{"compound": "CH3CH2O adsorbed on Mo(110) in the presence of 1.7 preadsorbed ethylbenzene molecules per nm²", "system": "1.75 nm² cell, PhEt: ethylbenzene", "method": "rev-vdW-DF2", "remark": "the search may have missed a lower arrangement of the layer", "smallest bond length between O of the adsorbate and Mo of the surface [Å]": 2.14, "C–H bond distance in the adsorbate [Å]": 1.10, "C–C bond distance in the adsorbate [Å]": 1.51, "C–O bond distance in the adsorbate [Å]": 1.45}